Computed values

compound & space group & system & method & result \\
\hline
LaMgGe & P4/nmm & - & r²SCAN & enthalpy of formation -0.7 eV/atom \\
LuBiO2 & R-3m & neutral O vacancy, O-rich & GGA-PBEsol & formation energy 4.2 eV \\
Cu$_{6}$NaO$_{8}$ & Fm$\bar{3}$m, #225 & - & r²SCAN & max. atomic moment 0.32 μ_B; spontaneous magnetization 0.19 T; unsigned degree of spin polarisation at E$_{F}$ 68 %; min(E$_{non}$-FM) − E$_{FM}$ 5.3 meV per magnetic atom \\
(010) FeGa$_{3}$N$_{3}$O$_{9}$Zn$_{8}$ surface & P1, #1 & - & r²SCAN & H$_{2}$O adsorption energy ΔE$_{ads}$ in the molecular state from r2SCAN -1.20 eV \\
BCuGdGe$_{24}$P$_{5}$Si$_{32}$ & P1, #1 & - & r²SCAN & V/N 21 Å³/atom \\
Ti2MoB4C & P-6m2 & - & r²SCAN & mass per unit volume 5.74 g/cc; energy relative to the most stable decomposition products 46 meV atom⁻¹; cohesive energy 6.75 eV/atom; electronic DOS g(E$_{F}$) 0.21 per eV per atom \\
ZnMnTeO6 & P321 & element: O, face: (1 0 0) & r2SCAN+U & O vacancy formation energy E$_{vac}$ at the surface 1.27 eV \\
Cs2BaAu4 & Immm & (001) surface & r²SCAN & γ$_{surf}$ 0.1 J m-2 \\
N$_{9}$Zr$_{8}$ & P$\bar{3}$m1, #164 & - & r²SCAN & mass per unit volume 6.84 g/cc; energy relative to the most stable decomposition products 67 meV atom⁻¹; cohesive energy 7.04 eV/atom; electronic DOS g(E$_{F}$) 0.24 per eV per atom \\
Ni3Ga3Sn & P-3m1 & - & r²SCAN & modulus of rigidity 31.5 GPa; elastic modulus (E) 83.8 GPa \\
celestine (O$_{4}$SSr) & - & - & r²SCAN & total magnetic moment per atom 0.0 μB/atom \\
As$_{4}$CdHgSi$_{2}$ & P222$_{1}$, #17 & - & r²SCAN & mass per unit volume 5.79 g/cc; energy relative to the most stable decomposition products 19 meV atom⁻¹; cohesive energy 2.91 eV/atom \\